Simulation summary

TiNb₂B₄ (space group Immm) by PET-OMAD-S (machine-learned potential) (remark: without LO-TO splitting) -> highest zone-center phonon frequency 833 cm-1
LaAuO₂ (space group R-3m) by MACE-MPA-0 (machine-learned potential) (remark: without LO-TO splitting) -> highest zone-center phonon frequency 590 cm-1
LiHSe (space group Cc), -1.6% uniaxial strain along [001] by GGA-PBEsol (remark: without LO-TO splitting) -> highest zone-center phonon frequency 2231 cm-1
β-BeO by LDA (remark: without LO-TO splitting) -> highest zone-center phonon frequency 989 cm-1; vs observed: BeO (bromellite, P63mc): highest zone-centre phonon = 1097 cm⁻¹ (Raman)